Simulation summary

We ran r2SCAN meta-GGA on layered hexagonal phase of Ga0.75Sc0.25N with a boron cation fraction of 8.33%, constrained to stay flat (zero stress, one Ga32Sc12B4N48 special quasirandom structure (SQS)) (remark: not checked against measurements) and found that its energy relative to the wurtzite phase is 261.2 meV per formula unit. When ZB ZnO containing 25% lithium and 25% scandium (cation basis) (zero stress, one Zn24Li12Sc12O48 special quasirandom structure (SQS)) is calculated with HSE06 on r²SCAN+rVV10 geometries (remark: not checked against measurements), the energy relative to the wurtzite phase is 61.3 meV per formula unit. We ran HSE06 on r²SCAN+rVV10 geometries on halite-type AlN with boron replacing 12.5% of the host cations (zero stress, one Al42B6N48 special quasirandom structure (SQS)) (remark: the same calculation in r2SCAN+rVV10 missed its lab check) and found that its energy relative to the wurtzite phase is 399.0 meV per formula unit. We ran r²SCAN+rVV10 on layered hexagonal (held flat) GaN with Zn on 8.33% of the cation sites and Nb on 4.17% of the cation sites (stress-free, one quasi-random Ga42Zn4Nb2N48 cell) (remark: not checked against measurements) and found that its energy relative to the wurtzite phase is 413.0 meV per formula unit. We ran DFT (PBEsol) on layered hexagonal phase of GaN with a scandium cation fraction of 50%, constrained to stay flat (zero stress, one Ga24Sc24N48 special quasirandom structure (SQS)) (remark: not checked against measurements) and found that its energy relative to the wurtzite phase is 64.3 meV per formula unit. When layered hexagonal phase of Al0.67Sc0.33N with a boron cation fraction of 8.33%, constrained to stay flat (zero stress, one Al28Sc16B4N48 special quasirandom structure (SQS)) is calculated with HSE06 on r²SCAN+rVV10 geometries (remark: not checked against measurements), the energy relative to the wurtzite phase is 139.1 meV per formula unit. We ran HSE06 on r²SCAN+rVV10 geometries on layered hexagonal phase of GaN with a scandium cation fraction of 41.7%, constrained to stay flat (zero stress, one Ga28Sc20N48 special quasirandom structure (SQS)) (remark: not checked against measurements) and found that its energy relative to the wurtzite phase is 145.5 meV per formula unit. When La-doped zinc-blende Al0.75Sc0.25N (2.08% of cations replaced) (zero stress, one Al35Sc12LaN48 special quasirandom structure (SQS)) is calculated with DFT (PBEsol) (remark: not checked against measurements), the energy relative to the wurtzite phase is 102.3 meV per formula unit. We ran r2SCAN meta-GGA on hafnium-doped zinc blende GaN, 18.8% of cation sites, with vacancy compensation on 6.25% of cation sites (zero stress, one Ga36Hf9N48 special quasirandom structure (SQS)) (remark: not checked against measurements) and found that its energy relative to the wurtzite phase is 49.7 meV per formula unit. When layered hexagonal (held flat) AlN with O on 12.5% of anion sites and compensating vacancies on 4.17% of cation sites (fully relaxed Al46N42O6 supercell) is calculated with DFT (PBEsol) (remark: not checked against measurements), the energy relative to the wurtzite phase is 150.7 meV per formula unit. We ran r2SCAN meta-GGA on rock-salt GaN co-doped with 8.33 at.% Mg and 8.33 at.% Si (cation basis) (zero stress, one Ga40Mg4Si4N48 special quasirandom structure (SQS)) (remark: the same calculation in r2SCAN+rVV10 missed its lab check) and found that its energy relative to the wurtzite phase is 817.1 meV per formula unit. When La-doped zinc-blende GaN (16.7% of cations replaced) (zero stress, one Ga40La8N48 special quasirandom structure (SQS)) is calculated with r²SCAN+rVV10 (remark: not checked against measurements), the energy relative to the wurtzite phase is 39.2 meV per formula unit. When In-doped zinc-blende AlN (33.3% of cations replaced) (zero stress, one Al32In16N48 special quasirandom structure (SQS)) is calculated with DFT-LDA (remark: not checked against measurements), the energy relative to the wurtzite phase is 14.4 meV per formula unit. We ran HSE06 on r²SCAN+rVV10 geometries on ZB GaN containing 8.33% strontium and 8.33% titanium (cation basis) (zero stress, one Ga40Sr4Ti4N48 special quasirandom structure (SQS)) (remark: not checked against measurements) and found that its energy relative to the wurtzite phase is 20.1 meV per formula unit. We ran r2SCAN meta-GGA on rock salt AlN with Ga on 33.3% of the cation sites (stress-free, one quasi-random Al32Ga16N48 cell) (remark: the same calculation in r2SCAN+rVV10 missed its lab check) and found that its energy relative to the wurtzite phase is 586.0 meV per formula unit. When layered hexagonal phase of GaN with an erbium cation fraction of 4.17%, constrained to stay flat (zero stress, one Ga46Er2N48 special quasirandom structure (SQS)) is calculated with HSE06 on r²SCAN+rVV10 geometries (remark: not checked against measurements), the energy relative to the wurtzite phase is 456.5 meV per formula unit. When Sc-doped zinc-blende AlN (25% of cations replaced) (zero stress, one Al36Sc12N48 special quasirandom structure (SQS)) is calculated with DFT (PBEsol) (remark: not checked against measurements), the energy relative to the wurtzite phase is 93.4 meV per formula unit. We ran DFT (PBEsol) on Nd-doped zinc-blende AlN (16.7% of cations replaced) (zero stress, one Al40Nd8N48 special quasirandom structure (SQS)) (remark: not checked against measurements) and found that its energy relative to the wurtzite phase is 62.7 meV per formula unit. We ran r²SCAN+rVV10 on silicon-doped rocksalt Al0.75Sc0.25N, dopant site fraction 18.8%, compensating cation-vacancy site fraction 6.25% (zero stress, one Al24Sc12Si9N48 special quasirandom structure (SQS)) (remark: this method missed its lab check) and found that its energy relative to the wurtzite phase is 210.1 meV per formula unit. We ran r2SCAN meta-GGA on rock salt Al0.67Sc0.33N with Lu on 2.08% of the cation sites (stress-free, one quasi-random Al31Sc16LuN48 cell) (remark: the same calculation in r2SCAN+rVV10 missed its lab check) and found that its energy relative to the wurtzite phase is 148.0 meV per formula unit. We ran r²SCAN+rVV10 on Gd-doped zinc-blende Al0.83Sc0.17N (4.17% of cations replaced) (zero stress, one Al38Sc8Gd2N48 special quasirandom structure (SQS)) (remark: not checked against measurements) and found that its energy relative to the wurtzite phase is 81.3 meV per formula unit. We ran DFT (PBEsol) on ZB AlN containing 8.33% zinc and 8.33% silicon (cation basis) (zero stress, one Al40Zn4Si4N48 special quasirandom structure (SQS)) (remark: not checked against measurements) and found that its energy relative to the wurtzite phase is 8.3 meV per formula unit. When halite-type AlN with boron replacing 16.7% of the host cations (zero stress, one Al40B8N48 special quasirandom structure (SQS)) is calculated with r²SCAN+rVV10 (remark: this method missed its lab check), the energy relative to the wurtzite phase is 406.4 meV per formula unit. When rock-salt GaN co-doped with 4.17 at.% Zn and 2.08 at.% Nb (cation basis) (zero stress, one Ga45Zn2NbN48 special quasirandom structure (SQS)) is calculated with r²SCAN+rVV10 (remark: this method missed its lab check), the energy relative to the wurtzite phase is 832.6 meV per formula unit. We ran r²SCAN+rVV10 on Lu-doped zinc-blende Al0.83Sc0.17N (4.17% of cations replaced) (zero stress, one Al38Sc8Lu2N48 special quasirandom structure (SQS)) (remark: not checked against measurements) and found that its energy relative to the wurtzite phase is 82.7 meV per formula unit. We ran r²SCAN+rVV10 on Lu-doped zinc-blende Al0.67Sc0.33N (12.5% of cations replaced) (zero stress, one Al26Sc16Lu6N48 special quasirandom structure (SQS)) (remark: not checked against measurements) and found that its energy relative to the wurtzite phase is 146.2 meV per formula unit. We ran r2SCAN meta-GGA on layered hexagonal phase of Al0.83Sc0.17N with an yttrium cation fraction of 4.17%, constrained to stay flat (zero stress, one Al38Sc8Y2N48 special quasirandom structure (SQS)) (remark: not checked against measurements) and found that its energy relative to the wurtzite phase is 170.6 meV per formula unit. We ran DFT-LDA on AlN:Sc (layered hexagonal, planarity enforced, 41.7% of all cation sites, alternate (0001) planes doped) (fully relaxed Al28Sc20N48 supercell) (remark: not checked against measurements) and found that its energy relative to the wurtzite phase is 31.6 meV per formula unit. We ran r2SCAN meta-GGA on beryllium- and oxygen-doped cubic rocksalt Al0.75Sc0.25N (4.17% of cation sites and 4.17% of anion sites, respectively) (zero stress, one Al34Sc12Be2N46O2 special quasirandom structure (SQS)) (remark: the same calculation in r2SCAN+rVV10 missed its lab check) and found that its energy relative to the wurtzite phase is 216.0 meV per formula unit. When ZB AlN containing 8.33% boron and 8.33% lutetium (cation basis) (zero stress, one Al40B4Lu4N48 special quasirandom structure (SQS)) is calculated with DFT-LDA (remark: not checked against measurements), the energy relative to the wurtzite phase is 43.7 meV per formula unit. We ran DFT-LDA on halite-type GaN with ytterbium replacing 4.17% of the host cations (zero stress, one Ga46Yb2N48 special quasirandom structure (SQS)) (remark: the same calculation in r2SCAN+rVV10 missed its lab check) and found that its energy relative to the wurtzite phase is 801.8 meV per formula unit. We ran HSE06 on r²SCAN+rVV10 geometries on GaN, layered hexagonal, buckling suppressed by constraint, cation-site dopants Ca (25%) and Si (25%) (zero stress, one Ga24Ca12Si12N48 special quasirandom structure (SQS)) (remark: not checked against measurements) and found that its energy relative to the wurtzite phase is 361.0 meV per formula unit.